Calculated properties

Calculations on a surface O atom (bonded to 2 Zr, and to Al of the adsorbate; level with the adsorbate-free surface's top heavy atom) beside intact adsorbed AlMe2Cl on bare, unpassivated (-111) surface of the monoclinic polymorph of ZrO2 (coverage 0.75 per nm²) with r2SCAN+rVV10 yield a smallest bonded O–Zr distance of 2.07 angstrom, a largest bonded O–Zr distance of 2.14 angstrom and an O–Al(ads) bond length of 1.76 angstrom.